Simulation summary

LiCu3MnS4 (P-43m)
functional: r2SCAN meta-GGA
R(450 nm): 26 %
R(550 nm): 19 %
R(633 nm): 14 %
R(650 nm): 14 %

Ti4GaGeN2 (P-6m2)
functional: r2SCAN meta-GGA
enthalpy of formation: -1.3 eV/atom

CsLiY2S4 (cesium lithium yttrium sulfide) (Cmcm)
functional: r2SCAN+rVV10
shortest Li–S distance: 2.35 Å
shortest Y–S distance: 2.71 Å
shortest Cs–S distance: 3.36 Å

Nb-In compound Nb8In (I4/mmm)
functional: r2SCAN meta-GGA
R(450 nm): 53 %
R(550 nm): 60 %
R(633 nm): 64 %
R(650 nm): 65 %

Pt-Au-Zn compound Pt4AuZn10 (R-3m)
functional: r2SCAN meta-GGA
ρλ along the worst axis: 18.4 ×10⁻¹⁶ Ω m²

Pd3Sb (palladium antimonide) (Pmmn)
functional: r2SCAN meta-GGA
enthalpy of formation: -0.4 eV/atom

InSn2VCl8 (indium tin vanadium chloride) (P-1)
functional: HSE06 hybrid DFT
size of the largest magnetic moment inside any vanadium atomic sphere: 1.74 μB

YNi4In (Cmmm)
functional: r2SCAN meta-GGA
Im ε_inter at ħω = 3 eV: 8.5
Im ε_inter at ħω = 5 eV: 6.5

RbHgInI2 (C2/m)
functional: r2SCAN+rVV10
main component V_zz of the EFG tensor at Rb: -2.01 ×10²¹ V/m²
Rb quadrupolar asymmetry parameter η_Q: 0.76
Rb NQCC (absolute value): 6.49 MHz
highest nuclear quadrupole resonance frequency of rubidium: 3.54 MHz
main component V_zz of the EFG tensor at In: 4.29 ×10²¹ V/m²
In quadrupolar asymmetry parameter η_Q: 0.95

RbBi4S6 (Cmcm)
functional: r2SCAN+rVV10
main component V_zz of the EFG tensor at Rb: 2.53 ×10²¹ V/m²
Rb quadrupolar asymmetry parameter η_Q: 0.13
Rb NQCC (absolute value): 8.17 MHz
highest nuclear quadrupole resonance frequency of rubidium: 4.10 MHz

LiTlSe2 (I-42d)
functional: r2SCAN+rVV10
VB1–VB2 splitting: 0.00 eV

Hf-Nb-Rh compound Hf4NbRh3 (Pmmm)
functional: r2SCAN meta-GGA
partial DOS of Hf 5d states at E_F per eV and Hf atom: 0.47
partial DOS of Nb 4d states at E_F per eV and Nb atom: 1.15
partial DOS of Rh 4d states at E_F per eV and Rh atom: 0.31

BaGaBi (P63mc)
functional: r2SCAN+rVV10
CIELAB lightness L*: 74
CIE 1976 a* coordinate: 2
b* value: -2
metric chroma C*_ab: 2

Ag2AuNpCl8 (silver gold neptunium chloride) (P-1), 237Np Mössbauer resonance
functional: r2SCAN meta-GGA
Np isomer shift relative to NpAl2: -4 mm/s

TlSrF5 (thallium strontium fluoride) (C2/c)
functional: r2SCAN with spin–orbit coupling
SOC-induced valence-band spin splitting: 0.00 meV
linear-in-k valence-band spin-splitting parameter: 0.00 eV Å
CB spin splitting: 0.00 meV
spin-splitting coefficient α_CB: 0.00 eV Å

NdMoReO8 (neodymium molybdenum rhenium oxide) (P21/c)
functional: r2SCAN meta-GGA
remark: 4f levels left out
hull distance: 0.0 meV per atom
ρ: 4.91 g cm⁻³
ΔE_f with SOC: -2.423 eV/atom

FrLuTe4 (francium lutetium telluride) (P4/nbm)
functional: r2SCAN+rVV10
atomic volume: 37 Å^3/atom

Er-Ni-Al compound ErNi3Al9 (R32)
functional: r2SCAN meta-GGA
Re ε_r at 633 nm wavelength: 11
imaginary permittivity ε″ at 633 nm: 21

SrFeF6 (strontium iron fluoride) (R-3m)
functional: r2SCAN+U
C_abs/V of a small sphere in water (400–700 nm): 7.3 μm²/μm³
C_abs/V of a small sphere in water (700–1350 nm): 8.4 μm²/μm³

Rb4CeY3Te8 (R-3m)
functional: r2SCAN+rVV10
average Bader volume per Rb atom: 29.8 Å³
average Bader volume per Ce atom: 22.7 Å³
average Bader volume per Y atom: 16.8 Å³
average Bader volume per Te atom: 51.1 Å³

Ba2MoN3 (barium molybdenum nitride) (P-1)
functional: r2SCAN meta-GGA
shortest Mo–N distance: 1.82 Å
shortest Ba–N distance: 2.75 Å

La2Co2Al2C (lanthanum cobalt aluminum carbide) (C2/m)
functional: r2SCAN meta-GGA
enthalpy of formation: -0.3 eV/atom

Nb4SnGeC2 (P-6m2)
functional: r2SCAN meta-GGA
bulk modulus B: 184 GPa

Hf-Nb-Al compound Hf6NbAl5 (Cmmm)
functional: r2SCAN meta-GGA
Im ε_inter at ħω = 0.5 eV: 73
Im ε_inter at ħω = 0.75 eV: 49
Im ε_inter at ħω = 1 eV: 43
Im ε_inter at ħω = 1.25 eV: 38
Im ε_inter at ħω = 1.5 eV: 28
Im ε_inter at ħω = 2 eV: 24

TaRu2Pd (P4/mmm)
functional: r2SCAN meta-GGA
main component V_zz of the EFG tensor at Ta: -3.21 ×10²¹ V/m²
Ta quadrupolar asymmetry parameter η_Q: 0.00
Ta NQCC (absolute value): 246 MHz
highest nuclear quadrupole resonance frequency of tantalum: 52.7 MHz
main component V_zz of the EFG tensor at Ru: -1.08 ×10²¹ V/m²
Ru quadrupolar asymmetry parameter η_Q: 0.73

Cs2RbAgCl5 (Cmc21)
functional: r2SCAN+rVV10
main component V_zz of the EFG tensor at Rb: -4.77 ×10²¹ V/m²
Rb quadrupolar asymmetry parameter η_Q: 0.84
Rb NQCC (absolute value): 15.4 MHz
highest nuclear quadrupole resonance frequency of rubidium: 8.56 MHz

Zr-Cu-Ag-Zn compound ZrCuAgZn (F-43m)
functional: r2SCAN meta-GGA
C_abs/V of a small sphere in water (400–700 nm): 19 μm²/μm³
C_abs/V of a small sphere in water (700–1350 nm): 6.4 μm²/μm³

layered double perovskite Cs4Bi2CdCl12
functional: r2SCAN+rVV10
n-type DOS effective mass: 1.3 m₀
N_c at 300 K: 3.7e+19 cm⁻³
energy difference between the first and second conduction bands: 0.64 eV
hole effective mass m_h*: 1.4 m₀
m_h* (DOS): 4.1 m₀
effective density of states in the valence band at 300 K: 2.1e+20 cm⁻³

Y3Mg2Ag3 (Immm)
functional: r2SCAN meta-GGA
CIELAB lightness L*: 82
CIE 1976 a* coordinate: -1
b* value: 10
metric chroma C*_ab: 10

NbRhP (P-62m)
functional: r2SCAN meta-GGA
CIELAB lightness L*: 76
CIE 1976 a* coordinate: 5
b* value: 3
metric chroma C*_ab: 6

Ba2NbF8 (barium niobium fluoride) (Cm)
functional: r2SCAN meta-GGA
maximum spin moment within an atomic sphere: 0.49 μB

V2P5O16 (P2/c)
functional: r2SCAN+U
second-order elastic constant C44: 29.4 GPa
second-order elastic constant C55: 40.6 GPa
second-order elastic constant C66: 30.5 GPa
second-order elastic constant C15: -1.8 GPa
second-order elastic constant C25: -7.8 GPa
second-order elastic constant C35: 3.1 GPa